harmonic transition-state theory on RPBE//rev-vdW-DF2 predicts that dissociation of adsorbed Mo(CH2CHCH2) into Mo* and CH2CHCH2* on Mo(110) has a 200 °C forward rate constant, log10(k/s⁻¹) of 7.0, a 300 °C forward rate constant, log10(k/s⁻¹) of 8.0, a 400 °C forward rate constant, log10(k/s⁻¹) of 8.6 and a log10 of the reverse rate constant in s⁻¹ at 300 °C, per site at unit coverages of 6.2.

harmonic transition-state theory on optB88-vdW//rev-vdW-DF2 gives the reaction Ru(acac)2(CO)2* + O* → Ru(CH3C(O)CHC(CH2)O)(acac)(CO)2* + OH* on Ru(0001) (acac: acetylacetonate) (remark: the same calculation in rev-vdW-DF2 missed its lab check on barriers) a log10 of the forward rate coefficient in s⁻¹ per surface site at 200 °C, for unit coverages of the reactants of 1.9, a log10 of the forward rate coefficient in s⁻¹ per surface site at 300 °C, for unit coverages of the reactants of 3.9, a log10 of the forward rate coefficient in s⁻¹ per surface site at 400 °C, for unit coverages of the reactants of 5.3 and a log10 of the reverse rate constant in s⁻¹ at 300 °C, per site at unit coverages of -3.9.

harmonic transition-state theory on r²SCAN+rVV10//rev-vdW-DF2 gives splitting of Al(CH3)F* into co-products AlF* and CH3* on the (111) face of rhodium (remark: the same calculation in rev-vdW-DF2 missed its lab check on barriers; the slab's lower magnetic state isn't used) a 200 °C forward rate constant, log10(k/s⁻¹) of 12.2, a 300 °C forward rate constant, log10(k/s⁻¹) of 12.2, a 400 °C forward rate constant, log10(k/s⁻¹) of 12.2 and a log10 of the reverse rate constant in s⁻¹ at 300 °C, per site at unit coverages of 10.3.